Calculated properties

Formula	Space group	System	Theory	Remark	Result
TiMoNb3Ru5	Pm	+3% uniaxial strain along [100]	r²SCAN	-	D(E) averaged from about 0.2 eV below to about 0.2 eV above EF 0.685 states/eV per atom
Cu2GaAl3	Pmmm	-	GGA-PBEsol	-	D(E) averaged from about 0.2 eV below to about 0.2 eV above EF 0.332 states/eV per atom
platinum diarsenide (PtAs2)	Pnnm, orthorhombic	constrained to the NiAs2 lattice	GGA-PBEsol	-	D(E) averaged from about 0.2 eV below to about 0.2 eV above EF 0.094 states/eV per atom
CuBiSe2	Pmmn	+2.4% biaxial strain in the (010) plane	PBE+D3	-	D(E) averaged from about 0.2 eV below to about 0.2 eV above EF 0.273 states/eV per atom
C2 Ge1 Si2	R3m, rhombohedral	P = 0.5 GPa	LDA	-	D(E) averaged from about 0.2 eV below to about 0.2 eV above EF 0.207 states/eV per atom
C1 N1 Nb2	P4/mmm, tetragonal	(001) biaxial strain, ε = -1%	GGA-PBEsol	-	D(E) averaged from about 0.2 eV below to about 0.2 eV above EF 0.419 states/eV per atom; average Fermi velocity 7.950 10⁵ m/s; E(ε) − E(0) 5.496 meV atom⁻¹; average in-plane normal stress (+ tensile, − compressive) -8.071 GPa
Ba1 Hf1 Nb1 O6 Sr1	F-43m, cubic	-	GGA-PBE	-	D(E) averaged from about 0.2 eV below to about 0.2 eV above EF 0.228 states/eV per atom
CoPtGeSi	Pmn21	-	LDA	-	D(E) averaged from about 0.2 eV below to about 0.2 eV above EF 0.205 states/eV per atom
La1 Mn1 Zn2	P4/mmm, tetragonal	-	WC	-	D(E) averaged from about 0.2 eV below to about 0.2 eV above EF 0.774 states/eV per atom; average Fermi velocity 3.724 10⁵ m/s; DOS spin polarization near EF -13.60 %; maximum atom-resolved spin moment 3.425 μB
LiAlSi	P4/nmm	-	GGA-PBE	-	D(E) averaged from about 0.2 eV below to about 0.2 eV above EF 0.166 states/eV per atom
Ag3 Al1	I4/mmm, tetragonal	constrained to the Hg3Al lattice	revTPSS	-	D(E) averaged from about 0.2 eV below to about 0.2 eV above EF 0.299 states/eV per atom; average Fermi velocity 8.898 10⁵ m/s
B3 N4 Sc1	P-6m2, hexagonal	constrained to the AlB3N4 lattice	r2SCAN+rVV10	-	D(E) averaged from about 0.2 eV below to about 0.2 eV above EF 0.152 states/eV per atom
CuPt	P4/mmm	at 4.5 GPa	LDA	doubtful	D(E) averaged from about 0.2 eV below to about 0.2 eV above EF 0.916 states/eV per atom
Co3 Ge1 Ru1 Si3	R3, rhombohedral	(0001) biaxial strain, ε∥ = +1.5%, ε⊥ = 0	GGA-PBEsol	-	D(E) averaged from about 0.2 eV below to about 0.2 eV above EF 0.639 states/eV per atom; DOS spin polarization near EF -44.76 %; maximum atom-resolved spin moment 0.289 μB
ordered NiGe0.5Si0.5	Pmm2, orthorhombic	+1% uniaxial strain parallel to [100]	GGA-PBEsol	-	D(E) averaged from about 0.2 eV below to about 0.2 eV above EF 0.321 states/eV per atom; average Fermi velocity 5.797 10⁵ m/s
ordered TiVW0.5Mo0.5	C2/m, monoclinic	-	LDA	-	D(E) averaged from about 0.2 eV below to about 0.2 eV above EF 1.232 states/eV per atom